Simulation summary

(Al + F)-doped rutile TiO2 (8-f.u. cell, 1 Ti replaced with Al, 1 O replaced with F), lowest-energy configuration found, (110) film epitaxially strained to IrO2, space group Cm, axes of the ideal rutile cell with a ≤ b by LDA (remark: the same calculation in r2SCAN+rVV10 missed its lab check; the cell is polar, so this may be a frozen ferroelectric's response; r2SCAN+rVV10 missed a lab check of how strain shifts anatase's soft mode; undoped rutile TiO2 comes out much too soft) => frequency of the a-polarised soft phonon 68 cm-1, soft-mode frequency (E ∥ b) 68 cm-1, polar soft-mode frequency ωSM along c 183 cm-1, Δε_soft/ε_ion along a 0.10, soft-mode dielectric strength normalised to the sum over all polar phonons (E ∥ b) 0.10, relative contribution of the soft mode to the lattice dielectric constant along c 0.16
Hf-doped SrTiO3 perovskite (1 Hf replacing Ti per 4 f.u.), P1 phase, (001) film, biaxial strain of +2%, a ≤ b in pseudocubic notation by PBEsol (remark: the same calculation in r2SCAN+rVV10 missed its lab check; for one orientation of the dopants; the cell is polar, so this may be a frozen ferroelectric's response; r2SCAN+rVV10 missed a lab check of how strain shifts anatase's soft mode; omits the quantum motion that keeps real SrTiO3 non-polar) => frequency of the a-polarised soft phonon 66 cm-1, soft-mode frequency (E ∥ b) 55 cm-1, polar soft-mode frequency ωSM along c 109 cm-1, Δε_soft/ε_ion along a 0.12, soft-mode dielectric strength normalised to the sum over all polar phonons (E ∥ b) 0.22, relative contribution of the soft mode to the lattice dielectric constant along c 0.38
TiO2 (anatase), (100) film at -3% biaxial strain, space group Imma, the ideal anatase cell's axes by r2SCAN+rVV10 (remark: this method missed its lab check; its symmetry isn't settled; r2SCAN+rVV10 missed a lab check of how strain shifts anatase's soft mode) => frequency of the a-polarised soft phonon 166 cm-1, soft-mode frequency (E ∥ b) 299 cm-1, polar soft-mode frequency ωSM along c 378 cm-1, Δε_soft/ε_ion along a 0.91, soft-mode dielectric strength normalised to the sum over all polar phonons (E ∥ b) 0.58, relative contribution of the soft mode to the lattice dielectric constant along c 0.98
rutile TiO2 with 2 Ti replaced by Al and 1 oxygen vacancy in a supercell of 16 formula units, lowest arrangement found, (101) film clamped to the lattice of IrO2, space group Cm, the ideal rutile cell's axes by r2SCAN+rVV10 (remark: this method missed its lab check; the rutile cell can't hold a distortion that may lower it; functionals give different space groups; for one orientation of the dopants; the cell is polar, so this may be a frozen ferroelectric's response; r2SCAN+rVV10 missed a lab check of how strain shifts anatase's soft mode; undoped rutile TiO2 comes out much too soft) => frequency of the a-polarised soft phonon 85 cm-1, soft-mode frequency (E ∥ b) 85 cm-1, polar soft-mode frequency ωSM along c 43 cm-1, Δε_soft/ε_ion along a 0.43, soft-mode dielectric strength normalised to the sum over all polar phonons (E ∥ b) 0.36, relative contribution of the soft mode to the lattice dielectric constant along c 0.75
rutile TiO2 with 2 Ti replaced by In and 1 oxygen vacancy in a supercell of 8 formula units, lowest-energy config. found, stress = 0, s.g. Imm2, ideal-rutile axes a ≤ b by LDA (remark: the same calculation in r2SCAN+rVV10 missed its lab check; undoped rutile TiO2 comes out much too soft) => frequency of the a-polarised soft phonon 219 cm-1, soft-mode frequency (E ∥ b) 219 cm-1, polar soft-mode frequency ωSM along c 257 cm-1, Δε_soft/ε_ion along a 0.28, soft-mode dielectric strength normalised to the sum over all polar phonons (E ∥ b) 0.28, relative contribution of the soft mode to the lattice dielectric constant along c 0.20
rutile TiO2 with 2 Ti replaced by Y and 1 oxygen vacancy in a supercell of 8 formula units, most stable candidate in the search, (101) layer of P1 symmetry locked in plane to the SnO2 lattice, rutile prototype axes by r2SCAN+rVV10 (remark: this method missed its lab check; r2SCAN+rVV10 missed a lab check of how strain shifts anatase's soft mode; undoped rutile TiO2 comes out much too soft) => frequency of the a-polarised soft phonon 220 cm-1, soft-mode frequency (E ∥ b) 220 cm-1, polar soft-mode frequency ωSM along c 123 cm-1, Δε_soft/ε_ion along a 0.12, soft-mode dielectric strength normalised to the sum over all polar phonons (E ∥ b) 0.13, relative contribution of the soft mode to the lattice dielectric constant along c 0.27
perovskite SrTiO3:La,Al (1 La_Sr + 1 Al_Ti per 4 f.u.), most stable of the configurations considered, (001) layer under -3% equibiaxial strain, sp. gr. P2, a ≤ b (pseudocubic) by PBEsol (remark: the same calculation in r2SCAN+rVV10 missed its lab check; for one orientation of the dopants; r2SCAN+rVV10 missed a lab check of how strain shifts anatase's soft mode; omits the quantum motion that keeps real SrTiO3 non-polar) => frequency of the a-polarised soft phonon 188 cm-1, soft-mode frequency (E ∥ b) 155 cm-1, polar soft-mode frequency ωSM along c 100 cm-1, Δε_soft/ε_ion along a 0.40, soft-mode dielectric strength normalised to the sum over all polar phonons (E ∥ b) 0.20, relative contribution of the soft mode to the lattice dielectric constant along c 0.66
anatase TiO2 with 1 Be for Ti and 2 interstitial H in 8 formula units, lowest arrangement found, stress-free, space group P1, the ideal anatase cell's axes a ≤ b by PBEsol (remark: the same calculation in r2SCAN+rVV10 missed its lab check) => frequency of the a-polarised soft phonon 232 cm-1, soft-mode frequency (E ∥ b) 146 cm-1, polar soft-mode frequency ωSM along c 277 cm-1, Δε_soft/ε_ion along a 0.11, soft-mode dielectric strength normalised to the sum over all polar phonons (E ∥ b) 0.11, relative contribution of the soft mode to the lattice dielectric constant along c 0.18
rutile TiO2 with 2 Ti replaced by La and 1 oxygen vacancy in a supercell of 8 formula units, lowest-energy configuration sampled, (001) thin film at -2% biaxial epitaxial strain, space group P1, axes referred to ideal rutile with a ≤ b by r2SCAN+rVV10 (remark: this method missed its lab check; the rutile cell is partly reconstructed; r2SCAN+rVV10 missed a lab check of how strain shifts anatase's soft mode; undoped rutile TiO2 comes out much too soft) => frequency of the a-polarised soft phonon 111 cm-1, soft-mode frequency (E ∥ b) 224 cm-1, polar soft-mode frequency ωSM along c 132 cm-1, Δε_soft/ε_ion along a 0.08, soft-mode dielectric strength normalised to the sum over all polar phonons (E ∥ b) 0.21, relative contribution of the soft mode to the lattice dielectric constant along c 0.11
(La, F) co-doped anatase TiO2 (1 La_Ti + 1 F_O in 16 f.u.), zero-stress geometry in Pm, lowest-energy atomic arrangement found, directions of the perfect anatase cell, taking a ≤ b by r2SCAN+rVV10 (remark: this method missed its lab check; the cell is polar, so this may be a frozen ferroelectric's response) => frequency of the a-polarised soft phonon 239 cm-1, soft-mode frequency (E ∥ b) 246 cm-1, polar soft-mode frequency ωSM along c 308 cm-1, Δε_soft/ε_ion along a 0.29, soft-mode dielectric strength normalised to the sum over all polar phonons (E ∥ b) 0.30, relative contribution of the soft mode to the lattice dielectric constant along c 0.33
Sn-substituted rutile TiO2 (4 Sn_Ti per 8-f.u. cell), Cm (No. 8), one SQS, σij = 0, ideal rutile frame with a ≤ b by r2SCAN+rVV10 (remark: this method missed its lab check; the cell is polar, so this may be a frozen ferroelectric's response; undoped rutile TiO2 comes out much too soft) => frequency of the a-polarised soft phonon 97 cm-1, soft-mode frequency (E ∥ b) 97 cm-1, polar soft-mode frequency ωSM along c 131 cm-1, Δε_soft/ε_ion along a 0.15, soft-mode dielectric strength normalised to the sum over all polar phonons (E ∥ b) 0.15, relative contribution of the soft mode to the lattice dielectric constant along c 0.34
rutile TiO2 with 2 Ti replaced by Al and 1 oxygen vacancy in a supercell of 8 formula units, (110) film held at 50% of the full epitaxial strain for an IrO2 substrate, most favorable configuration found, Cm (No. 8), ideal rutile coordinate system with a ≤ b by r2SCAN+rVV10 (remark: this method missed its lab check; r2SCAN+rVV10 missed a lab check of how strain shifts anatase's soft mode; undoped rutile TiO2 comes out much too soft) => frequency of the a-polarised soft phonon 264 cm-1, soft-mode frequency (E ∥ b) 264 cm-1, polar soft-mode frequency ωSM along c 123 cm-1, Δε_soft/ε_ion along a 0.26, soft-mode dielectric strength normalised to the sum over all polar phonons (E ∥ b) 0.26, relative contribution of the soft mode to the lattice dielectric constant along c 0.70
anatase TiO2 supercell of 8 formula units with 4 Ti replaced by Ga and 2 O vacancies, space group P1, fully optimized lattice, most stable atomic arrangement found, axes referred to ideal anatase with a ≤ b by r2SCAN+rVV10 (remark: this method missed its lab check; the anatase cell is probably only metastable; the anatase cell is partly reconstructed) => frequency of the a-polarised soft phonon 263 cm-1, soft-mode frequency (E ∥ b) 199 cm-1, polar soft-mode frequency ωSM along c 236 cm-1, Δε_soft/ε_ion along a 0.17, soft-mode dielectric strength normalised to the sum over all polar phonons (E ∥ b) 0.14, relative contribution of the soft mode to the lattice dielectric constant along c 0.12
Sn-substituted anatase TiO2 (1 Sn on Ti sites per 8 formula units), (001) film at +2% biaxial strain, space group P2, the ideal anatase cell's axes a ≤ b by PBEsol (remark: the same calculation in r2SCAN+rVV10 missed its lab check; functionals disagree on whether it's polar; the cell is polar, so this may be a frozen ferroelectric's response; r2SCAN+rVV10 missed a lab check of how strain shifts anatase's soft mode) => frequency of the a-polarised soft phonon 86 cm-1, soft-mode frequency (E ∥ b) 86 cm-1, polar soft-mode frequency ωSM along c 296 cm-1, Δε_soft/ε_ion along a 0.21, soft-mode dielectric strength normalised to the sum over all polar phonons (E ∥ b) 0.21, relative contribution of the soft mode to the lattice dielectric constant along c 0.17
rs-MgO (16-f.u. supercell, 4 Mg replaced with Ca), single SQS, zero stress, space group P1, pseudocubic axes with a ≤ b ≤ c by r2SCAN+rVV10 (remark: this method missed its lab check) => frequency of the a-polarised soft phonon 311 cm-1, soft-mode frequency (E ∥ b) 162 cm-1, polar soft-mode frequency ωSM along c 249 cm-1, Δε_soft/ε_ion along a 0.07, soft-mode dielectric strength normalised to the sum over all polar phonons (E ∥ b) 0.21, relative contribution of the soft mode to the lattice dielectric constant along c 0.21
perovskite BaTiO3 supercell of 8 formula units with 1 Ti replaced by Ba and 1 O removed, stress-free monoclinic Cm phase, most stable ordering found, pseudocubic frame with a ≤ b ≤ c by LDA (remark: the same calculation in r2SCAN+rVV10 missed its lab check; the cell is polar, so this may be a frozen ferroelectric's response; its symmetry isn't settled) => frequency of the a-polarised soft phonon 12 cm-1, soft-mode frequency (E ∥ b) 12 cm-1, polar soft-mode frequency ωSM along c 158 cm-1, Δε_soft/ε_ion along a 0.14, soft-mode dielectric strength normalised to the sum over all polar phonons (E ∥ b) 0.14, relative contribution of the soft mode to the lattice dielectric constant along c 0.17
rutile TiO2 with 2 Ti replaced by Sc and 1 oxygen vacancy in a supercell of 8 formula units, most stable candidate in the search, (101) layer of P1 symmetry locked in plane to the IrO2 lattice, rutile prototype axes by PBEsol (remark: the same calculation in r2SCAN+rVV10 missed its lab check; r2SCAN+rVV10 missed a lab check of how strain shifts anatase's soft mode; undoped rutile TiO2 comes out much too soft) => frequency of the a-polarised soft phonon 216 cm-1, soft-mode frequency (E ∥ b) 216 cm-1, polar soft-mode frequency ωSM along c 263 cm-1, Δε_soft/ε_ion along a 0.16, soft-mode dielectric strength normalised to the sum over all polar phonons (E ∥ b) 0.17, relative contribution of the soft mode to the lattice dielectric constant along c 0.16
(Bi + F)-doped rutile TiO2 (8-f.u. cell, 1 Ti replaced with Bi, 1 O replaced with F), most stable configuration found, cell and ions fully relaxed, Cm symmetry, ideal rutile axes (a ≤ b) by PBEsol (remark: the same calculation in r2SCAN+rVV10 missed its lab check; undoped rutile TiO2 comes out much too soft) => frequency of the a-polarised soft phonon 204 cm-1, soft-mode frequency (E ∥ b) 204 cm-1, polar soft-mode frequency ωSM along c 145 cm-1, Δε_soft/ε_ion along a 0.40, soft-mode dielectric strength normalised to the sum over all polar phonons (E ∥ b) 0.40, relative contribution of the soft mode to the lattice dielectric constant along c 0.11
rutile TiO2 with 2 Ti replaced by Ga and 1 oxygen vacancy in a supercell of 24 formula units, lowest arrangement found, stress-free, space group Amm2, the ideal rutile cell's axes a ≤ b by PBEsol (remark: the same calculation in r2SCAN+rVV10 missed its lab check; its symmetry isn't settled; undoped rutile TiO2 comes out much too soft) => frequency of the a-polarised soft phonon 57 cm-1, soft-mode frequency (E ∥ b) 57 cm-1, polar soft-mode frequency ωSM along c 7 cm-1, Δε_soft/ε_ion along a 0.23, soft-mode dielectric strength normalised to the sum over all polar phonons (E ∥ b) 0.23, relative contribution of the soft mode to the lattice dielectric constant along c 0.72
LaAlO3 in its perovskite form, (001) film at +1% biaxial strain, space group Imma, pseudocubic axes a ≤ b by LDA (remark: the same calculation in r2SCAN+rVV10 missed its lab check; r2SCAN+rVV10 missed a lab check of how strain shifts anatase's soft mode) => frequency of the a-polarised soft phonon 165 cm-1, soft-mode frequency (E ∥ b) 165 cm-1, polar soft-mode frequency ωSM along c 180 cm-1, Δε_soft/ε_ion along a 0.45, soft-mode dielectric strength normalised to the sum over all polar phonons (E ∥ b) 0.45, relative contribution of the soft mode to the lattice dielectric constant along c 0.78
anatase TiO2 with 1 La for Ti and 1 Ta for Ti in 8 formula units, lowest arrangement found, stress-free, space group P1, the ideal anatase cell's axes a ≤ b by LDA (remark: the same calculation in r2SCAN+rVV10 missed its lab check; the cell is polar, so this may be a frozen ferroelectric's response) => frequency of the a-polarised soft phonon 241 cm-1, soft-mode frequency (E ∥ b) 74 cm-1, polar soft-mode frequency ωSM along c 357 cm-1, Δε_soft/ε_ion along a 0.26, soft-mode dielectric strength normalised to the sum over all polar phonons (E ∥ b) 0.51, relative contribution of the soft mode to the lattice dielectric constant along c 0.28
NaTaO3 in its perovskite form, Pnma phase, (001) film biaxially strained by -1%, pseudocubic setting with a ≤ b by r2SCAN+rVV10 (remark: this method missed its lab check; r2SCAN+rVV10 missed a lab check of how strain shifts anatase's soft mode; the soft mode is very sensitive to the pseudopotentials) => frequency of the a-polarised soft phonon 90 cm-1, soft-mode frequency (E ∥ b) 90 cm-1, polar soft-mode frequency ωSM along c 68 cm-1, Δε_soft/ε_ion along a 0.19, soft-mode dielectric strength normalised to the sum over all polar phonons (E ∥ b) 0.19, relative contribution of the soft mode to the lattice dielectric constant along c 0.24
anatase-phase TiO2 with 2 La substituted for Ti and 1 O atom removed in a cell of 16 formula units, zero-stress geometry in Pm, lowest-energy atomic arrangement found, directions of the perfect anatase cell, taking a ≤ b by LDA (remark: the same calculation in r2SCAN+rVV10 missed its lab check; the anatase cell is partly reconstructed; functionals give different space groups; the cell is polar, so this may be a frozen ferroelectric's response) => frequency of the a-polarised soft phonon 37 cm-1, soft-mode frequency (E ∥ b) 264 cm-1, polar soft-mode frequency ωSM along c 315 cm-1, Δε_soft/ε_ion along a 0.16, soft-mode dielectric strength normalised to the sum over all polar phonons (E ∥ b) 0.33, relative contribution of the soft mode to the lattice dielectric constant along c 0.20
anatase TiO2 with 1 Al for Ti and 1 interstitial Li in 8 formula units, lowest arrangement found, stress-free, space group P222, the ideal anatase cell's axes a ≤ b by r2SCAN+rVV10 (remark: this method missed its lab check) => frequency of the a-polarised soft phonon 199 cm-1, soft-mode frequency (E ∥ b) 199 cm-1, polar soft-mode frequency ωSM along c 76 cm-1, Δε_soft/ε_ion along a 0.12, soft-mode dielectric strength normalised to the sum over all polar phonons (E ∥ b) 0.12, relative contribution of the soft mode to the lattice dielectric constant along c 0.30
Ruddlesden-Popper-type Ca3Hf2O7, (001) film at 0% biaxial strain, space group Cmc21, the ideal Ruddlesden-Popper cell's axes a ≤ b by PBEsol (remark: the same calculation in r2SCAN+rVV10 missed its lab check; r2SCAN+rVV10 missed a lab check of how strain shifts anatase's soft mode) => frequency of the a-polarised soft phonon 251 cm-1, soft-mode frequency (E ∥ b) 251 cm-1, polar soft-mode frequency ωSM along c 76 cm-1, Δε_soft/ε_ion along a 0.14, soft-mode dielectric strength normalised to the sum over all polar phonons (E ∥ b) 0.14, relative contribution of the soft mode to the lattice dielectric constant along c 0.12
rutile TiO2 supercell (16 formula units) containing 2 interstitial H plus 1 Ba substituting for Ti, minimum-energy configuration among those examined, no residual stress, sp. gr. P1, rutile parent-cell axes (a ≤ b) by LDA (remark: the same calculation in r2SCAN+rVV10 missed its lab check; the rutile cell is partly reconstructed; the rutile cell can't hold a distortion that may lower it; the cell is polar, so this may be a frozen ferroelectric's response; undoped rutile TiO2 comes out much too soft) => frequency of the a-polarised soft phonon 25 cm-1, soft-mode frequency (E ∥ b) 25 cm-1, polar soft-mode frequency ωSM along c 185 cm-1, Δε_soft/ε_ion along a 0.35, soft-mode dielectric strength normalised to the sum over all polar phonons (E ∥ b) 0.29, relative contribution of the soft mode to the lattice dielectric constant along c 0.23
Ruddlesden-Popper Sr5Ti4O13, (001) film clamped to the lattice of SrRuO3, space group Ccc2, the ideal Ruddlesden-Popper cell's axes a ≤ b by r2SCAN+rVV10 (remark: this method missed its lab check; functionals disagree on whether it's polar; the cell is polar, so this may be a frozen ferroelectric's response; its symmetry isn't settled; r2SCAN+rVV10 missed a lab check of how strain shifts anatase's soft mode) => frequency of the a-polarised soft phonon 33 cm-1, soft-mode frequency (E ∥ b) 33 cm-1, polar soft-mode frequency ωSM along c 174 cm-1, Δε_soft/ε_ion along a 0.62, soft-mode dielectric strength normalised to the sum over all polar phonons (E ∥ b) 0.62, relative contribution of the soft mode to the lattice dielectric constant along c 0.16
(Ba, F) co-doped anatase TiO2 (1 Ba_Ti + 2 F_O in 16 f.u.), lowest-energy configuration in the search, zero-stress geometry, symmetry P-4m2, a ≤ b along the parent anatase axes by PBEsol (remark: the same calculation in r2SCAN+rVV10 missed its lab check) => frequency of the a-polarised soft phonon 234 cm-1, soft-mode frequency (E ∥ b) 234 cm-1, polar soft-mode frequency ωSM along c 280 cm-1, Δε_soft/ε_ion along a 0.28, soft-mode dielectric strength normalised to the sum over all polar phonons (E ∥ b) 0.28, relative contribution of the soft mode to the lattice dielectric constant along c 0.11
Si-substituted rutile TiO2 (1 Si_Ti per 8-f.u. cell), (101) epi layer, fully strained to MoO2, sp. gr. P1, a, b, c directions of the ideal rutile cell by PBEsol (remark: the same calculation in r2SCAN+rVV10 missed its lab check; the cell is polar, so this may be a frozen ferroelectric's response; r2SCAN+rVV10 missed a lab check of how strain shifts anatase's soft mode; undoped rutile TiO2 comes out much too soft) => frequency of the a-polarised soft phonon 89 cm-1, soft-mode frequency (E ∥ b) 59 cm-1, polar soft-mode frequency ωSM along c 113 cm-1, Δε_soft/ε_ion along a 0.15, soft-mode dielectric strength normalised to the sum over all polar phonons (E ∥ b) 0.27, relative contribution of the soft mode to the lattice dielectric constant along c 0.16
TiO2 (rutile), 25% of the full epitaxial strain for an IrO2 substrate applied to a (111) film, C2/m symmetry, ideal rutile axes ordered a ≤ b by LDA (remark: the same calculation in r2SCAN+rVV10 missed its lab check; r2SCAN+rVV10 missed a lab check of how strain shifts anatase's soft mode; undoped rutile TiO2 comes out much too soft) => frequency of the a-polarised soft phonon 104 cm-1, soft-mode frequency (E ∥ b) 104 cm-1, polar soft-mode frequency ωSM along c 81 cm-1, Δε_soft/ε_ion along a 0.58, soft-mode dielectric strength normalised to the sum over all polar phonons (E ∥ b) 0.58, relative contribution of the soft mode to the lattice dielectric constant along c 0.37
perovskite BaTiO3, (001) film clamped to the lattice of SrRuO3, space group P4mm, pseudocubic axes a ≤ b by LDA (remark: the same calculation in r2SCAN+rVV10 missed its lab check; the cell is polar, so this may be a frozen ferroelectric's response; r2SCAN+rVV10 missed a lab check of how strain shifts anatase's soft mode) => frequency of the a-polarised soft phonon 158 cm-1, soft-mode frequency (E ∥ b) 158 cm-1, polar soft-mode frequency ωSM along c 177 cm-1, Δε_soft/ε_ion along a 0.97, soft-mode dielectric strength normalised to the sum over all polar phonons (E ∥ b) 0.97, relative contribution of the soft mode to the lattice dielectric constant along c 0.36
a (100) superlattice of anatase TiO2 and HfO2, 1 and 1 cation planes in turn, stress-free, space group P21/m, the ideal anatase cell's axes by LDA (remark: the same calculation in r2SCAN+rVV10 missed its lab check) => frequency of the a-polarised soft phonon 148 cm-1, soft-mode frequency (E ∥ b) 44 cm-1, polar soft-mode frequency ωSM along c 391 cm-1, Δε_soft/ε_ion along a 0.20, soft-mode dielectric strength normalised to the sum over all polar phonons (E ∥ b) 0.26, relative contribution of the soft mode to the lattice dielectric constant along c 0.70